First-principles data

GaN (gallium(III) nitride), point defect Ag_Ga, charge -1, spin 1/2, about C3v symmetry, nucleus: Ga with 4 N at 1.88 to 1.96 Å, 3.87 Å from the atom with the most spin, mean of 6 alike | HSE (remark: the isotropic part lacks core polarization) | ⁶⁹Ga isotropic hyperfine coupling -7.02 MHz | dipolar hyperfine coupling T(⁶⁹Ga) (A∥ = A_iso + 2T) 0.32 MHz